| Crystal | Space group | Case | Theory | Remark | Result |
|---|---|---|---|---|---|
| orthorhombic NbSi4TaTi2 | No. 47 | +0.8% biaxial strain in the (010) plane | PET-OMAD-S (machine-learned potential) | - | strain energy 1.955 meV/atom; average in-plane stress (tensile positive) 2.574 GPa |
| orthorhombic Hf2NbSc | No. 25 | +1.5% biaxial strain in the (001) plane | MACE-MPA-0 (machine-learned potential) | - | strain energy 4.860 meV/atom; average in-plane stress (tensile positive) 2.414 GPa |
| monoclinic O6Si2Sn | No. 5 | +2% uniaxial strain along [100], other dimensions held | LDA | - | strain energy 0.521 meV/atom; σ (uniaxial, tension positive) 0.986 GPa |
| monoclinic HfO2 | P21/c | +0.75% biaxial strain in the (001) plane | SevenNet-0 (machine-learned potential) | - | strain energy 1.607 meV/atom; average in-plane stress (tensile positive) 2.927 GPa |
| orthorhombic N2OTi2 | No. 36 | +0.5% uniaxial strain along [100] | LDA | - | strain energy 0.134 meV/atom; σ (uniaxial, tension positive) 0.535 GPa |
| In2TeSe | Cm | +2.25% shear strain between [001] and [010] | SevenNet-l3i5+D3(BJ) (machine-learned potential) | - | strain energy 0.699 meV/atom; τ 0.307 GPa |
| hexagonal ordered Ta0.2Nb0.8N | No. 187 | +2.4% biaxial strain in the (11-20) plane, other dimensions held | PBEsol | - | strain energy 30.75 meV/atom; average in-plane stress (tensile positive) 18.67 GPa |
| trigonal ordered Cd0.25Zn0.75O | No. 156 | +1.5% biaxial strain in the (0001) plane, other dimensions held | LAK | doubtful: it includes the strain energy of another functional's geometry | strain energy -12.00 meV/atom |
| hexagonal Ca5O6Zn | No. 187 | +3% biaxial strain in the (0001) plane, other dimensions held | PET-OMat-S (machine-learned potential) | - | strain energy 15.93 meV/atom; average in-plane stress (tensile positive) 4.878 GPa |
| rhombohedral CdPbSSe | No. 160 | +2% biaxial strain in the (10-10) plane | PET-OMAD-S (machine-learned potential) | - | strain energy 4.826 meV/atom; average in-plane stress (tensile positive) 1.602 GPa |
| PtNi3Si4 | Pm | +3% uniaxial strain along [010] | CHGNet 0.3.0 (machine-learned potential) | - | strain energy 2.026 meV/atom; σ (uniaxial, tension positive) 1.989 GPa |
| tetragonal In8IrLa2 | No. 123 | +3.6% biaxial strain in the (001) plane, other dimensions held | CHGNet 0.3.0 (machine-learned potential) | - | strain energy 19.12 meV/atom; average in-plane stress (tensile positive) 3.156 GPa |
| rhombohedral CoFeNi2 | No. 166 | -1.5% biaxial strain in the (0001) plane, other dimensions held | EAM (force field) | - | strain energy 6.603 meV/atom; average in-plane stress (tensile positive) -6.633 GPa |
| cubic CdNi3O4 | No. 221 | +0.5% uniaxial strain along [111] | CHGNet 0.3.0 (machine-learned potential) | - | strain energy 0.099 meV/atom; σ (uniaxial, tension positive) 0.618 GPa |
| MgZn2O3 | C2/m | -0.8% uniaxial strain along [100] | LDA | - | strain energy 0.448 meV/atom; σ (uniaxial, tension positive) -1.924 GPa |
| trigonal ordered In0.75Ga0.25N | No. 156 | +2% biaxial strain in the (0001) plane | CHGNet 0.3.0 (machine-learned potential) | - | strain energy 5.889 meV/atom; average in-plane stress (tensile positive) 3.073 GPa |
| trigonal CdMgSSe | No. 156 | -0.8% biaxial strain in the (10-10) plane | r²SCAN | - | strain energy 0.753 meV/atom; average in-plane stress (tensile positive) -0.601 GPa |
| tetragonal ZrO2 (zirconium dioxide) | No. 137 | +0.5% uniaxial strain along [001] | PBEsol | - | strain energy 0.177 meV/atom; σ (uniaxial, tension positive) 1.485 GPa |
| rhombohedral AlCu | No. 166 | +1.5% uniaxial strain along [0001], other dimensions held | EAM (force field) | - | strain energy 2.115 meV/atom; σ (uniaxial, tension positive) 3.438 GPa |
| tetragonal Al6MoTi | No. 123 | -1.2% biaxial strain in the (001) plane | PET-OMAD-S (machine-learned potential) | - | strain energy 4.123 meV/atom; average in-plane stress (tensile positive) -3.629 GPa |
| tetragonal Al3As2P | No. 119 | +3.6% uniaxial strain along [001] | GFN1-xTB (tight binding) | - | strain energy 5.097 meV/atom; σ (uniaxial, tension positive) 2.217 GPa |
| hexagonal BBaF10P | No. 189 | +1.5% biaxial strain in the (0001) plane | PBE | - | strain energy 0.586 meV/atom; average in-plane stress (tensile positive) 0.505 GPa |
| K4ZnP2 | C2221 | +4.5% biaxial strain in the (001) plane, other dimensions held | LDA | - | strain energy 17.80 meV/atom; average in-plane stress (tensile positive) 1.948 GPa |
| InGaN2 | P-4m2 | -0.5% biaxial strain in the (001) plane | r2SCAN+D4 | - | strain energy 0.413 meV/atom; average in-plane stress (tensile positive) -1.004 GPa |
| tetragonal ordered In0.5Al0.5Sb | No. 115 | -0.75% biaxial strain in the (001) plane | PBEsol | - | strain energy 0.983 meV/atom; average in-plane stress (tensile positive) -0.537 GPa |
| Sr5Al9 | R-3m | +1% biaxial strain in the (0001) plane | PET-OMAD-S (machine-learned potential) | - | strain energy 1.362 meV/atom; average in-plane stress (tensile positive) 0.933 GPa |
| orthorhombic ordered Sc0.75Al0.25N | No. 65 | -1% uniaxial strain along [001] | PBE | - | strain energy 1.298 meV/atom; σ (uniaxial, tension positive) -3.892 GPa |
| rhombohedral In2N5Sc2Y | No. 160 | -3% biaxial strain in the (0001) plane | PET-MAD-S 1.6 (machine-learned potential) | - | strain energy 30.98 meV/atom; average in-plane stress (tensile positive) -14.03 GPa |
| tetragonal Al2Au | No. 140 | +1.5% biaxial strain in the (110) plane | EAM (force field) | - | strain energy 1.116 meV/atom; average in-plane stress (tensile positive) 0.649 GPa |
| tetragonal Li4NH (lithium nitride hydride) | No. 88 | -1% biaxial strain in the (100) plane | PBEsol | - | strain energy 0.047 meV/atom; average in-plane stress (tensile positive) -0.352 GPa |
| WTiC | Pna21 | +0.75% biaxial strain in the (001) plane | MACE-MPA-0 (machine-learned potential) | - | strain energy 2.001 meV/atom; average in-plane stress (tensile positive) 3.332 GPa |
| α-quartz silicon dioxide | - | +2% biaxial strain in the (0001) plane | PBEsol | - | strain energy 1.623 meV/atom; average in-plane stress (tensile positive) 1.381 GPa |